Computed values

* HfZrZnIn intermetallic in I4/mmm, at 10 GPa: r2SCAN lowest optical phonon at the zone centre (negative if imaginary) 73.71 cm⁻¹
* titanium ruthenium iron germanide (TiRuFeGe) in F-43m: r2SCAN calculated band gap 0.40 eV
* vanadium disilicide in P6222, on the lattice of HfSi2: HSE06 lowest optical phonon at the zone centre (negative if imaginary) 96.90 cm⁻¹
* TiMnAl2 intermetallic in P4/mmm: LDA (VWN) net moment 0.58 μB/atom
* molybdenum tin selenide (MoSn2Se6) in C2/m: r²SCAN+rVV10 (remark: without LO-TO splitting) top optical phonon 237 cm-1
* 1T-chromium ditelluride: LDA lowest optical phonon at the zone centre (negative if imaginary) 108.4 cm⁻¹
* Ge1 Mg1 S4 Zn1 in I-4, on the lattice of CdZnGeS4: HSE06 calculated band gap 3.50 eV
* tantalum germanide (TaGe) in P-6m2: SCAN density of states within about 0.2 eV of the Fermi level 0.402 states/eV per atom, mean Fermi velocity 6.771 10⁵ m/s
* Pd7In intermetallic in Fm-3m: revTPSS volume 15.1 Å³/atom
* Sn6STe5 in P-3m1, -4.5% biaxial strain in the (10-10) plane: r2SCAN volume 29.4 Å³/atom
* scandium titanium phosphide (ScTiP2) in I41/amd: PET-OMAD-S (machine-learned potential) elastic constant C44 42.01 GPa, Poisson's ratio (Hill average) 0.254, longitudinal speed of sound in a polycrystal 7.242 km/s, transverse speed of sound in a polycrystal 4.160 km/s, elastic Debye temperature 542.6 K
* SrSiSn3 in Fmm2, on the lattice of SrAlSn3: PBEsol mean distance to the nearest neighbour 2.868 Å, mean distance from the Si site to its 5 nearest neighbours 2.763 Å
* strontium selenide (Sr2Se3) in I41md, at 3 GPa: PBEsol volume 25.3 Å³/atom
* Br1 I3 O2 Sr4 in Cm: LDA (remark: doubtful: it includes the strain energy of another functional's geometry) energy of mixing from Sr2OI2 and Sr2OBr2 in the Ibam structure 7.688 meV/atom
* potassium cadmium bismuth chloride (KCdBiCl6) in P312: PBEsol shear modulus (Hill average) 5.63 GPa, Young's modulus (Hill average) 14.93 GPa, elastic constant C11 30.81 GPa, elastic constant C12 17.66 GPa, elastic constant C13 10.09 GPa
* MgNb2Rh3 intermetallic in P4/mmm: WC density of states within about 0.2 eV of the Fermi level 0.910 states/eV per atom